Simulation summary

crystal, symmetry, case, theory, remark, result
ZrO2 (Pca2₁), -, "biaxially strained (-2%) (111) film, monodomain state, direction 1 the long axis and direction 3 the polar axis, with P measured from fluorite", DFT-r2SCAN, not checked against measurements, piezoelectric stress constant e33 -1.94 C/m2; piezoelectric stress constant e31 -1.45 C/m2; piezoelectric stress constant e32 -2.04 C/m2; piezoelectric stress constant e15 -0.20 C/m2; piezoelectric stress constant e24 0.77 C/m2
the reaction IrCl(CO)3(g) + 3/2 SiH2Cl2(g) → IrSi(s) + 1/2 SiCl2(g) + 3 CO(g) + 3 HCl(g), -, -, ωB97M(2) with measured sublimation enthalpies and rev-vdW-DF2's formation energy of the solid, the same calculation in ωB97M-V missed its lab check, enthalpy of reaction at 298 K 2.62 eV
amorphous phase of In-Ga-Zn-O with 10:1:1 cation stoichiometry, -, "O atom (bonded to 4 In; 3.11 Å from the defect) at an O vacancy holding one H (charge +1; as H on metal; the missing O was bonded to 3 In; nearest metals In at 2.1 Å, In at 2.2 Å, In at 2.3 Å, In at 3.5 Å and In at 3.8 Å)", LAK on r²SCAN geometries, such values missed their lab check; a learned potential made the glass, ¹⁷O quadrupole coupling constant (C_Q) 1.19 MHz
surface-bound HCl on silicon-terminated CoSi2(111), -, -, rev-vdW-DF2, this method missed its lab check on binding energies, free energy of adsorption with harmonic vibrational contributions at 200 °C and 10 Pa 0.73 eV; free energy of adsorption with harmonic vibrational contributions at 300 °C and 10 Pa 0.93 eV; free energy of adsorption with harmonic vibrational contributions at 400 °C and 10 Pa 1.12 eV
free pair of neutral chromium atoms, -, "lowest state found, E(AB) − E(A) − E(B)", scalar-relativistic LDA, not checked against measurements, two-body interaction energy at 0.5 Å separation 1040.7 eV; two-body interaction energy at 0.6 Å separation 520.9 eV; two-body interaction energy at 0.7 Å separation 270.1 eV; two-body interaction energy at 0.8 Å separation 145.7 eV; two-body interaction energy at 0.9 Å separation 80.21 eV; two-body interaction energy at 1 Å separation 43.04 eV
Ru(C2H5)Cl3 adsorbed on the Ru(0001) surface, -, -, rev-vdW-DF2, -, "net QTAIM charge on the adsorbate -0.92 e; work-function difference between the surface with and without the adsorbate, one adsorbate per 1.02 nm² -0.87 eV; largest harmonic frequency of the adsorbed species 3046 1/cm"
amorphous InGaZnO4 (cooled at 270 K/ps), -, "O atom (bonded to 1 In, 1 Ga and 1 Zn; 3.18 Å from the defect) at an O vacancy (charge 0; the missing O was bonded to 3 In and 1 Ga; nearest metals In at 1.5 Å, In at 2.1 Å, In at 2.4 Å, Ga at 2.8 Å and In at 3.7 Å)", DFT-r2SCAN, not checked against measurements; a learned potential made the glass; with the core hole its sign may differ, "initial-state O 1s core-level binding energy shift relative to the O average in the defect-free film -0.50 eV; O 1s BE shift (initial state only, same atom, defective minus pristine) 0.25 eV"
a free-standing (001) film of 10 cation layers cut from rutile (P42/mnm) TiO2, -, "2×2 cell, with 2 H2O taken up on each face per 84 Å² cell", r²SCAN+rVV10, not checked against measurements; sensitive to the arrangement of H; the k-mesh can miss a band edge, "EA (bulk band edge, mean of both faces) 4.84 eV"
"AlN (wurtzite), Gd content 8.33% of cation sites", -, "cell relaxed to zero stress, single Al44Gd4N48 SQS, all units switched together via the layered hexagonal phase", r²SCAN+rVV10, -, Psp (half the switching charge along c) 127.3 μC/cm²; average displacement of the anions with respect to the cations 1.169 Å; path-averaged effective charge of an anion -2.98 e
bare Mo(110), -, "C atom (in C2H6In; bonded to 3 H and In, and to Mo of the surface) of the adsorbed product of the step InMe3 → InMe2* + Me*, coverage 0.89 per nm²", RPBE ΔSCF on r²SCAN+rVV10 geometries, not checked against measurements; the product may have lower forms, "C 1s core-level shift (CLS) referenced to C with 3 H and one In as bonded neighbors in the free TMIn molecule, corrected by adding the work function of the adsorbate-free surface -1.57 eV"
gaseous FeI(CO)4, -, name: tetracarbonyliodoiron, ωB97M-V//ωB97X-D3(BJ), not checked against measurements, vertical IP 8.06 eV; IP_ad 7.88 eV
gaseous Hf(NMe2)3(NEtMe)⁺, -, "doublet, cation of: tris(dimethylamido)(ethylmethylamido)hafnium", ωB97X-D3(BJ), -, q_Hirshfeld(Hf) 0.72 e; minimum Hirshfeld charge of any NMe2 ligand -0.04 e; most positive Hirshfeld partial charge on a single N(CH3)2 ligand -0.03 e; NMeEt ligand charge (Hirshfeld) 0.41 e; Hirshfeld Nα − Nβ for the Hf atom 0.00; lowest spin population (Hirshfeld) on an individual dimethylamide ligand 0.01
"(-111)-oriented monoclinic HfO2 with a hydroxylated surface holding 2.3 terminal OH, 2.3 bridged OH and 2.3 H2O per square nanometre", -, surface O atom (bonded to 3 Hf; 2.2 Å below the surface's top heavy atom; one of 6 alike), r²SCAN on r²SCAN+rVV10 geometries, -, "Bader effective charge of oxygen in the ground state -1.29 e; final-state Bader charge of O, including the core-hole charge -0.78 e; highest minus lowest initial-state O 1s core-level shift (CLS) among like atoms 0.34 eV"
hydrogen-assisted abstraction Ni(CH2CHCH2)2* + H* → Ni(CH2CHCH2)* + CH3CHCH2* on Ni-terminated δ-Ni2Si(100) (axes b < a < c), -, -, RPBE//rev-vdW-DF2, "the barrier may be far too high, as the path may not begin at the reactant's lowest pose", activation barrier from reactants adsorbed at infinite separation 0.66 eV
aqueous cleavage of the Si-O bond of SiF2-O in the ring SiF2O(SiH2O)4 (a cluster model of SiO2) by H3PO4, -, "extra explicit waters: 3, etchant: 1 M, mechanism: associative", ωB97M-V/SMD//B3LYP-D4, this method missed its lab check, activation free energy at 25 °C (largest rise from the reactants or any earlier minimum) 49.5 kJ mol⁻¹; decadic logarithm of the Eyring–Polanyi rate per bond in s⁻¹ at 25 °C with etchant at 1 mol dm⁻³ 4.1; log_10 of the per-bond second-order Eyring rate constant (M⁻¹ s⁻¹) at 25 °C in the dilute limit 4.1
otherwise hydrogen-terminated Si(001) 2x1 surface, -, "reaction Ga(CH3)3(g) → Ga(CH3)2* + CH3* (dissociative adsorption; Ga(CH3)2 goes to the Ge atom and CH3 to the Si atom) at neighbouring atoms of two dimers in one row (bare Si and bare Ge), cell cross-section 2.36 nm² parallel to the surface", r²SCAN+rVV10, -, "ZPE correction to the adsorption energy of the unreacted adsorbed state -0.01 eV; ZPE correction to the reaction energy, separated reactants → product 0.05 eV"
COCl2⁻(g) → CCl2⁻(g) + O(g), -, -, ωB97M-V//ωB97X-D3(BJ), not checked against measurements, dissociation energy D_0 6.85 eV
"aqueous conversion of [Bi(C3H4N2)(H2O)7]³⁺ (dodecahedral, singlet, ligand bound by 1 ring N, protonated at ring N) to [Bi(C3H4N2)(H2O)6]³⁺ (pentagonal bipyramidal, singlet, ligand bound by 1 ring N, protonated at ring N)", -, "balanced by liquid water; ligand, in any protonation state: imidazole", r²SCAN-D4/SMD//B3LYP-D4 with no outer waters, not checked against measurements, Gibbs energy change under standard-state conditions at 25 °C 9.3 kJ mol⁻¹
amorphous phase of In-Ga-Zn-O with 1:1:4 cation stoichiometry, -, "H atom (of a hydroxyl; nearest O at 0.970 and 2.24 Å; its O has Ga at 1.94 Å (which has 4 O), Zn at 2.06 Å (4 O), In at 2.57 Å (6 O)) at interstitial H (charge -1; as a hydroxyl; nearest metals Ga at 2.5 Å, Zn at 2.7 Å, In at 2.8 Å, Ga at 3.4 Å and Zn at 3.6 Å)", HSE06 on r²SCAN geometries, "such values missed their lab check, which had only other elements; a learned potential made the glass; metals trap two of the electrons, and in HSE06 such forms are almost never as stable as charge +1; includes a lasting rearrangement of the glass", NQCC C_Q for ²H 0.287 MHz; EFG asymmetry parameter η 0.02
ZrSn2, Fddd, "r2SCAN structure, axes a < b < c", DFT-r2SCAN, -, "product of bulk resistivity and electron mean free path for current along a, with constant mean free path 16.1 ×10⁻¹⁶ Ω m²; ρλ along the b axis at constant λ 18.8 ×10⁻¹⁶ Ω m²; c-axis ρ₀λ figure of merit in the constant-mean-free-path approximation 19.6 ×10⁻¹⁶ Ω m²; resistivity × mean free path (constant MFP, based on direction-averaged conductivity) 18.0 ×10⁻¹⁶ Ω m²"
the gas-phase ion-pair formation e⁻ + SiF2(OiPr) → SiF(OiPr)⁺ + F⁻ + e⁻, -, -, PBE0-D3(BJ)//ωB97X-D3(BJ), not checked against measurements, thermochemical threshold at 0 K 10.34 eV
diamond cubic Si, Fd-3m, "Pd on Si's site, charge +1, spin 1/2, about C3v symmetry, nucleus: Si with 4 Si at 2.34 to 2.37 Å, 6.1 Å from the atom with the most spin, mean of 3 alike", DFT-HSE06, the isotropic part lacks core polarization, smallest-magnitude principal value of the ²⁹Si hyperfine tensor -12.8 MHz; middle principal silicon-29 HFC value by magnitude -13.4 MHz; largest-magnitude principal value of the ²⁹Si hyperfine tensor -26.1 MHz
non-crystalline In-Zn oxide of metal composition In:Zn = 1:5, -, "In atom (bonded to 5 O; to 6 O without the defect; 2.51 Å from the defect) (the lower in coupling of 2 such) at an O vacancy (charge +2; the missing O was bonded to 3 In and 2 Zn; nearest metals In at 2.5 Å, In at 2.5 Å, Zn at 2.5 Å, In at 2.6 Å and Zn at 2.7 Å)", LAK on r²SCAN geometries, "such values missed their lab check, which had only other elements; a learned potential made the glass", ¹¹⁵In C_Q 105 MHz
SF4 on clean Rh(111), -, "molecular adsorption, coverage 1.01 nm⁻²", rev-vdW-DF2, -, shortest bond from adsorbate S to surface Rh 2.35 Å
wurtzite ZnO, -, "antimony replacing zinc (Sb_Zn), direction-averaged, q = +1, n_def = 1e20 cm⁻³, carrier-phonon scattering not included", r²SCAN + T-matrix and Boltzmann transport, this method missed its lab check on dopants that give free carriers; the defect's scattering is probably a little low, κph at 300 K for a 20 nm phonon-boundary scattering length 8.56 W m-1 K-1; κph at 300 K for a 100 nm phonon-boundary scattering length 13.6 W m-1 K-1; κph at 300 K for a 1000 nm phonon-boundary scattering length 17.8 W m-1 K-1
gas-phase dissociative electron attachment e⁻ + InMe2 → InMe + CH3⁻, -, -, CCSD(T)//ωB97X-D3(BJ), not checked against measurements, thermochemical threshold at 0 K 0.97 eV
gaseous W(CF3)Cl5, -, name: pentachloro(trifluoromethyl)tungsten, ωB97X-D3(BJ), -, q_Hirshfeld(W) 0.53 e; net Hirshfeld charge on the CF3 ligand -0.14 e; lowest net atomic charge on Cl from Hirshfeld population analysis -0.14 e; maximum Hirshfeld partial charge among the Cl atoms -0.04 e
electron-induced dipolar dissociation of gaseous AsOF2 into F⁻ and AsOF⁺, -, -, r²SCAN-D4//ωB97X-D3(BJ), not checked against measurements, thermochemical threshold at 0 K 10.61 eV
an isolated pair of neutral Se and Pb atoms, -, "lowest electronic state found, relative to the separate atoms", scalar-relativistic ωB97M-V, "not checked against measurements; lacks spin-orbit coupling, which matters here", two-body interaction energy at 1.8 Å separation 3.485 eV; two-body interaction energy at 2 Å separation -1.685 eV; two-body interaction energy at 2.2 Å separation -3.656 eV
"H_i defect in amorphous In-Ga-Zn oxide, cation ratio In:Ga:Zn = 1:3:6", -, "sample #2, 154 atoms", HSE06 (relaxed in HSE06) + transition-state theory with r²SCAN prefactors, "a learned potential made the glass; the activation energy is too high, to judge by measurements", log10 of the defect diffusion coefficient in cm²/s for charge state +1 at 100 °C -18.1; log10 of the defect diffusion coefficient in cm²/s for charge state +1 at 200 °C -14.4; log10 of the defect diffusion coefficient in cm²/s for charge state +1 at 300 °C -12.0; log10 of the defect diffusion coefficient in cm²/s for charge state +1 at 400 °C -10.3
"orthorhombic Hf0.5Zr0.5O2 MIM capacitor with (111)-oriented TiN electrodes, 5.6 added O atoms per nm² and one Zr replaced by Si", -, "6-fold O-coordinated site in o-Hf0.5Zr0.5O2, 3.2 Å from the outer electrode plane at interface 2, 6.3×10¹³ cm⁻²", DFT-PBEsol, one site in one model; the oxide holds a little charge at the Fermi level; only its sign was checked against measurements, shift of the metal/oxide barrier for electrons (positive toward higher effective work function) -0.01 eV
gas-phase dissociative ionization e⁻ + AlBr3(SMe2) → AlBr2(SMe2)⁺ + Br + 2 e⁻, -, -, ωB97M-V//ωB97X-D3(BJ), not checked against measurements, thermochemical threshold at 0 K 10.37 eV